Computed values

Calculations on Y2ZrP3 (#139) with r2SCAN meta-GGA yield an ε_1 at 633 nm of 7.0 and an imaginary part of the dielectric function at 633 nm of 8.0.

With r2SCAN meta-GGA, we obtain for Rh2Ir (#139) an ε_1 at 633 nm of -35 and an imaginary part of the dielectric function at 633 nm of 39.

Calculations on Ti3CuC (#221) with r2SCAN meta-GGA yield an ε_1 at 633 nm of 16 and an imaginary part of the dielectric function at 633 nm of 21.

With r2SCAN meta-GGA, we obtain for LaAgSn2 (Cmcm) an ε_1 at 633 nm of -2.0 and an imaginary part of the dielectric function at 633 nm of 20.

With r2SCAN meta-GGA, we obtain for TiNiGa (#189) an ε_1 at 633 nm of 4.5 and an imaginary part of the dielectric function at 633 nm of 31.

With r2SCAN meta-GGA, we obtain for Mg3RhPt2 (#123) an ε_1 at 633 nm of -15 and an imaginary part of the dielectric function at 633 nm of 15.

With r2SCAN meta-GGA, we obtain for Mn2Cu4InSn (#166) an ε_1 at 633 nm of -1.2 and an imaginary part of the dielectric function at 633 nm of 15.

With r2SCAN meta-GGA, we obtain for Pt3Te2 (#15) an ε_1 at 633 nm of -2.3 and an imaginary part of the dielectric function at 633 nm of 23.

Calculations on Pd6PtAg (#123) with r2SCAN meta-GGA yield an ε_1 at 633 nm of -15 and an imaginary part of the dielectric function at 633 nm of 19.

Calculations on HfZrCuGe4 (#63) with r2SCAN meta-GGA yield an ε_1 at 633 nm of 3.0 and an imaginary part of the dielectric function at 633 nm of 28.

Calculations on Ca2ZnSi3 (#69) with r2SCAN meta-GGA yield an ε_1 at 633 nm of 4.7 and an imaginary part of the dielectric function at 633 nm of 5.8.

With r2SCAN meta-GGA, we obtain for TiPd14Ag (#123) an ε_1 at 633 nm of -15 and an imaginary part of the dielectric function at 633 nm of 24.

With r2SCAN meta-GGA, we obtain for Y3Ru2Ga9 (#71) an ε_1 at 633 nm of 8.8 and an imaginary part of the dielectric function at 633 nm of 26.

Calculations on Ca2Ag3Al2 (C2/m) with r2SCAN meta-GGA yield an ε_1 at 633 nm of -8.5 and an imaginary part of the dielectric function at 633 nm of 11.

With r2SCAN meta-GGA, we obtain for CaYNi4Si4 (#123) an ε_1 at 633 nm of -3.2 and an imaginary part of the dielectric function at 633 nm of 8.9.

Calculations on CaPtGeSi (#63) with r2SCAN meta-GGA yield an ε_1 at 633 nm of -1.1 and an imaginary part of the dielectric function at 633 nm of 8.9.